1. Au2PdInSb (space group P3m1): SG4 calculated band gap 0.00 eV
2. rhombohedral TiNb₂AlC₃ (titanium niobium aluminum carbide) (space group R3m): r2SCAN+SOC calculated band gap 0.00 eV